Task: estimate the r2SCAN+D3(BJ) result for neutral V_As (site 1 of 7) in In4Ga2AlAs7 (Cm) (42-atom cell) (remark: doubtful: the moment doesn't fit the electron count, so bands are partly filled on this k-mesh).
Answer: total spin magnetic moment of the cell 0.875 μB and maximum local spin moment 0.094 μB